According to rev-vdW-DF2, SiCl2OC(CH3)(CHC(CH3)(O)) on the Ni/Si termination of NiSi(111) (remark: this method missed its lab check; the surface itself rearranges) has an E_f vs. CH4(g), H2O(g), SiH4(g), HCl(g) and H2(g) of 0.32 eV.

According to rev-vdW-DF2, tailed-C7 adsorbed on Ru(10-15) (tailed-C7: a ring of six bare carbon atoms with a seventh on it) (remark: this method missed its lab check) has an E_f (vs. CH4(g), H2(g)) of 10.33 eV.

According to DFT (r2SCAN), interstitial O in amorphous Ga-Zn oxide (Ga:Zn = 5:1) (at a site where it rests at charge 0 as a peroxide ion, with O bonded to Ga at 1.87 Å, and O bonded to Ga at 1.87 Å, Ga at 2.11 Å, Fermi level at the conduction band minimum, against ½O2) (remark: a learned potential made the glass; not checked against measurements, and a related check on crystals missed; one site in one model; includes a lasting rearrangement of the glass) has a formation energy at charge -2 of -2.23 eV.

At the r2SCAN+rVV10//rev-vdW-DF2 level, Al/Rh-terminated RhAl(110) with adsorbed PH2 (remark: the same calculation in rev-vdW-DF2 missed its lab check) shows an E_f (vs. PH3(g), H2(g)) of -1.93 eV.

At the RPBE//rev-vdW-DF2 level, atomic P adsorbed on Si-terminated NbSi2(10-12) (remark: the same calculation in rev-vdW-DF2 missed its lab check) shows an E_f (vs. PH3(g), H2(g)) of -1.12 eV.

According to DFT (r2SCAN), F on O's site in amorphous In-Ga-Zn oxide (In:Ga:Zn = 1:2:1) (at an O site originally bonded to Ga at 1.85 Å, Zn at 1.94 Å, In at 2.27 Å, Fermi level at the conduction band minimum, against ½F2 and ½O2) (remark: a learned potential made the glass; not checked against measurements; one site in one model) has a formation energy at charge +1 of -1.13 eV.

At the DD-PBE0 level, (N2)_i in a-InZnO (In:Zn = 1:3) (at a void-edge site hosting molecular N2 at q = 0, neither N coordinated to a metal, E_F = E_C, N2 gas reference) (remark: a learned potential made the glass; not checked against measurements; without dispersion; one site in one model) shows a formation energy at charge 0 of 1.70 eV.

According to HSE06 (relaxed in HSE06), interstitial F in amorphous In-Ga-Zn-O with an In:Ga:Zn atomic ratio of 3:1:2 (site occupied as fluoride at defect charge -1, F shared by two Zn cations 2.01 and 2.17 Å away, electron chemical potential at the CBM, ½F2 reference state) (remark: a learned potential made the glass; not checked against measurements; one site in one model) has a formation energy at charge -1 of -2.88 eV.

According to optB88-vdW//rev-vdW-DF2, CH3N(CH2)CHCHN(CH2)CH2 adsorbed at the Ni-terminated (100) face of δ-Ni2Si, with axes b < a < c (remark: the same calculation in rev-vdW-DF2 missed its lab check) has a formation energy relative to CH4(g), NH3(g) and H2(g) of 5.91 eV.

According to HISS, one added water molecule (whole or as two hydroxyls) in amorphous In-Ga-Zn oxide (In:Ga:Zn = 5:1:6) (at a site beside a void where it rests at charge 0 as two hydroxyls, with O bonded to Zn at 2.06 Å, In at 2.23 Å, In at 2.42 Å, and O bonded to Zn at 1.93 Å, Zn at 1.98 Å, Zn at 2.13 Å, Fermi level at the conduction band minimum, against water vapour) (remark: a learned potential made the glass; not checked against measurements, and a related check on crystals missed; without dispersion; one site in one model) has a formation energy at charge 0 of -1.70 eV.

According to optB88-vdW//rev-vdW-DF2, CHC adsorbed on Si-terminated tetragonal MoSi2(112) (remark: the same calculation in rev-vdW-DF2 missed its lab check) has an E_f (vs. CH4(g), H2(g)) of 2.45 eV.

According to rev-vdW-DF2, SiH2CH2CHCH2(ads) on NiSi2(111) with Si termination (remark: this method missed its lab check) has a formation energy relative to CH4(g), SiH4(g) and H2(g) of 1.61 eV.

At the DD-PBE0 level, interstitial O in amorphous In-Ga-Zn-O with an In:Ga:Zn atomic ratio of 4:1:1 (at a site where it rests at charge 0 as a peroxide ion, with O bonded to In at 2.15 Å, In at 2.37 Å, and O bonded to In at 2.15 Å, In at 2.28 Å, In at 2.38 Å, Fermi level at the conduction band minimum, against ½O2) (remark: a learned potential made the glass; not checked against measurements, and a related check on crystals missed; one site in one model) shows a formation energy at charge 0 of 0.82 eV and a formation energy at charge -2 of -0.67 eV.

According to DFT (r2SCAN), an interstitial N2 molecule in a-InGaZnO of composition In:Ga:Zn = 1:1:4 (at a void-edge site hosting molecular N2 at q = 0, neither N coordinated to a metal, E_F = E_C, N2 gas reference) (remark: a learned potential made the glass; not checked against measurements; without dispersion; one site in one model) has a formation energy at charge 0 of 0.30 eV.

At the r2SCAN+rVV10//rev-vdW-DF2 level, AlH(acetylacetonate) adsorbed on Al/Ni-terminated NiAl(110) (acac: acetylacetonate) (remark: the same calculation in rev-vdW-DF2 missed its lab check) shows an E_form using solid Al and CH4, H2O and H2 gases as references of 2.79 eV.

According to DFT (r2SCAN), an N vacancy near the SiO2/Si3N4 interface (d = 3.1 Å into a-Si3N4 from interface 1, 3 Si nearest neighbors, E_F − E_V(a-Si3N4) = 0, N2-molecule chemical potential) (remark: one site in one model; not converged with the cell's size; not checked against measurements) has a formation energy of the defect with charge q = -3 of 11.43 eV and a formation energy of the defect with charge q = -4 of 14.84 eV.

At the optB88-vdW//rev-vdW-DF2 level, Rh(111) with adsorbed CH3CH(CH3)O (remark: the same calculation in rev-vdW-DF2 missed its lab check) shows a formation energy relative to CH4(g), H2O(g) and H2(g) of 1.43 eV.

At the hybrid DFT (HSE06) level, O_i in amorphous InGaZnO4 (at a site where it rests at charge 0 as a peroxide ion, with O bonded to Ga at 2.04 Å, Zn at 2.16 Å, In at 2.27 Å, and O bonded to Ga at 2.06 Å, Ga at 2.15 Å, In at 2.42 Å, Fermi level at the conduction band minimum, against ½O2) (remark: a learned potential made the glass; not checked against measurements, and a related check on crystals missed; a single hole may be bound too weakly; one site in one model) shows a formation energy at charge -1 of 0.28 eV.

At the optB88-vdW//rev-vdW-DF2 level, Al/Ir-terminated IrAl(110) with adsorbed CH3CCHC (remark: the same calculation in rev-vdW-DF2 missed its lab check) shows an E_f (vs. CH4(g), H2(g)) of 4.70 eV.

According to rev-vdW-DF2, Mo(NH3)I* on the Mo/N-terminated β-Mo2N(001) surface (remark: this method missed its lab check) has an E_form using solid Mo and HI, NH3 and H2 gases as references of -1.85 eV.

According to DFT (r2SCAN), F on O's site in amorphous In2O3 (at an O site originally bonded to In at 2.06 Å, In at 2.13 Å, In at 2.21 Å, In at 2.44 Å, Fermi level at the conduction band minimum, against ½F2 and ½O2) (remark: a learned potential made the glass; not checked against measurements; one site in one model; in a larger cell the conduction band may take its electrons; the ion has left its site, so it's more like an interstitial near a neutral vacancy; includes a lasting rearrangement of the glass) has a formation energy at charge -1 of 1.71 eV.

According to optB88-vdW//rev-vdW-DF2, N/Ti-terminated TiN(100) with adsorbed NHN (remark: the same calculation in rev-vdW-DF2 missed its lab check) has an E_f (vs. NH3(g), H2(g)) of 1.71 eV.

According to optB88-vdW//rev-vdW-DF2, atomic N adsorbed on Co/Si-terminated CoSi(100) precovered with 9.4 SiCl per nm² (1.17 nm² of surface per periodic cell) (remark: the same calculation in rev-vdW-DF2 missed its lab check on clean surfaces) has an E_f (vs. NH3(g), H2(g)) of 1.35 eV and an E_ads − E_ads(clean surface), positive if weaker of 0.67 eV.

At the optB88-vdW//rev-vdW-DF2 level, CH2CH(ads) on RuAl(100) with Al termination (remark: the same calculation in rev-vdW-DF2 missed its lab check) shows an E_f (vs. CH4(g), H2(g)) of 2.05 eV.